DFT results

When an O atom (bonded to 1 In, 1 Ga and 1 Zn; 3.89 Å from the defect) at an O vacancy (charge 0; the missing O was bonded to 2 Ga and 2 Zn; nearest metals Ga at 1.5 Å, Ga at 1.6 Å, Zn at 2.5 Å, Zn at 3.3 Å and Zn at 3.6 Å) in amorphous InGaZnO4 of low density (5.24 g/cm³) is calculated with r2SCAN meta-GGA (remark: not checked against measurements; a learned potential made the glass; with the core hole its sign may differ), the initial-state O 1s binding-energy shift (relative to its element's mean in the defect-free film) is -0.36 eV and the initial-state O 1s binding-energy shift (relative to the same atom without the defect) is -0.08 eV.